According to LAK on r2SCAN geometries, an O atom (bonded to 1 Ga and 2 Zn; 3.84 Å from the defect) at interstitial H (charge +1; as a hydroxyl; nearest metals Zn at 2.3 Å, Zn at 2.4 Å, Zn at 2.5 Å, Ga at 2.8 Å and Zn at 2.8 Å) in amorphous In-Ga-Zn oxide (In:Ga:Zn = 1:3:6) (remark: such values missed their lab check; a learned potential made the glass) has a ¹⁷O C_Q of -4.31 MHz.

At the PBEsol ΔSCF on r2SCAN+rVV10 geometries level, a surface In atom (bonded to 5 O, and to O of the adsorbate; 1.4 Å below the adsorbate-free surface's top heavy atom; one of 2 alike) beside the adsorbed product of the step OH* + AcOH → OAc* + H2O on hydroxyl-terminated bixbyite In2O3(111) with 3.4 bridging OH groups per square nanometer (areal coverage of 0.56 per square nanometer) (remark: its calibration, in a metal, may not carry over; the product may have lower forms) shows a BE(In 3d5/2) relative to E_vac of the surface prior to adsorption (single-line experimental calibration) of 448.31 eV.

At the r2SCAN ΔSCF level, an O atom (neighbours Zn at 1.96 Å (which has 5 O), In at 2.07 Å (5 O), In at 2.25 Å (6 O), In at 2.30 Å (6 O)) in a-InZnO (In:Zn = 2:1) (defect-free, melt-quenched sample 5) (remark: not checked against measurements; a learned potential made the glass) shows an O 1s binding energy relative to the average for oxygen in the defect-free film of -0.09 eV.

According to rev-vdW-DF2, the band of the O-H stretch of OH bonded to Si (one mode per cell) at the reacting site after the step O-HfCl3* + H2 → O-HfHCl2* + HCl (earlier: HfCl4 binds at O-H and loses Cl as HCl) on (101) surface of α-cristobalite SiO2 with 4.9 Q³ silanols/nm² (1.6 nm² per periodic cell) (remark: the product may have lower forms) has a mean bond length ⟨r⟩ of the stretching bonds of 0.973 angstrom.

At the rev-vdW-DF2 level, the reaction SiH2I2* → SiH2I* + I* on Si-terminated C54-TiSi2(111) precovered with 5.9 I per nm² (1.36 nm² cell) (remark: this method missed its lab check on clean surfaces' barriers; the layer has a lower arrangement that the search missed; the surface itself rearranges) shows a barrier height from the adsorbed reactant to the transition state of 1.29 eV and a transition-state energy relative to the gas-phase reactant of 0.78 eV.

According to HSE06 on r2SCAN geometries, a Ga atom (with a share of the trapped electrons; neighbours O at 1.89, 1.89 and 1.91 Å; nearest metal Ga at 2.41 Å; 1.41 Å from the defect) at an O vacancy (charge 0; the missing O was bonded to 3 Ga and 1 Zn; nearest metals Ga at 1.4 Å, Ga at 1.8 Å, Zn at 2.6 Å, Ga at 2.8 Å and Ga at 3.5 Å) in a-GaZnO (Ga:Zn = 5:1) (remark: such values missed their lab check; a learned potential made the glass; includes a lasting rearrangement of the glass) has a ⁷¹Ga NMR quadrupolar coupling parameter C_Q of 24.5 MHz and an EFG tensor asymmetry of 0.28.

At the RPBE//rev-vdW-DF2 level, CH3O(ads) on O-precovered Mo(110) with an O areal density of 6.2 × 10^14 cm⁻² (slab cell with a surface area of 1.12 nm²) (remark: the same calculation in rev-vdW-DF2 missed its lab check on clean surfaces) shows an E_f [CH4(g)/H2O(g)/H2(g) reference] of 0.49 eV and an adsorption energy relative to that on the clean surface (positive = destabilized) of 0.18 eV.

At the PBEsol on HSE06 geometries level, B on Ga's site next to F on N's site in wurtzite GaN (space group P63mc) (charge +1, spin 1/2, about C1 symmetry, nucleus: N with 4 Ga at 1.93 to 1.95 Å, 1.95 Å from the atom with the most spin) (remark: this charge is never the stable one) shows an a_iso(¹⁴N) of 31.2 MHz, a ¹⁴N anisotropic hyperfine constant b (A∥ = a + 2b) of 2.66 MHz, a ¹⁴N NQCC of -0.02 MHz and a local spin population from Voronoi analysis of 0.065 electrons.

At the r2SCAN+rVV10 level, the 8-formula-unit BaZrO3 perovskite supercell with 1 In substituted for Zr and 1 F for O (configuration: lowest-energy found, stress: none, space group: Pm) (remark: not checked against measurements; its symmetry isn't settled) shows a fraction of O character at the top of the valence band of 0.87, a fraction of In character at the top of the valence band of 0.09, a fraction of Zr character at the bottom of the conduction band of 0.90, a fraction of Ba character at the bottom of the conduction band of 0.06 and a fraction of O character at the bottom of the conduction band of 0.05.

According to r2SCAN+rVV10, one Nb atom on defect-free freestanding single-layer 1T-PtS2 (at the minimum-energy position) (remark: at its deepest site the atom has taken the place of one Pt, which it pushed off) has a magnitude of z relative to the sheet midplane of 0.47 angstrom, a Nb Bader charge of 1.85 e, a Hirshfeld magnetic moment of Nb of 0.54 Bohr magnetons, a total magnetization of 1 Bohr magnetons, a shortest niobium–sulfur distance of 2.34 angstrom and a shortest niobium–platinum distance of 2.49 angstrom.

According to DFT-r2SCAN, the complex formed by Hf replacing La and Y replacing La in A-type lanthanum(III) oxide (O site (4 × La, 2.37–2.45 Å), q = +1) has an O Bader charge averaged over 2 atoms located 5.4 Å from the center of the defect of -1.39 e and a QTAIM charge of a single O atom 6.4 Å away from the defect centre of -1.38 e.

According to a mean-field microkinetic model on rev-vdW-DF2 (worse than guessing on published processes), thermal ALD of Rh on Rh(211) from Rh(MeCp)(chd), then N2H4 (doses: 10 Pa for 2 s then 100 Pa for 10 s, with 5 s purges, chd: 1,3-cyclohexadiene) (remark: this model missed its lab check; every site acts as a step edge in the model; the precursor already loosens a ligand as it lands; the model has no sink for the precursor's carbon, so any that stays limits growth; by-products leave only because the model's crowding weakens their binding; self-limited growth, with solid C favoured) has a net GPC (Rh, 100 °C) of 3.0 atoms/nm².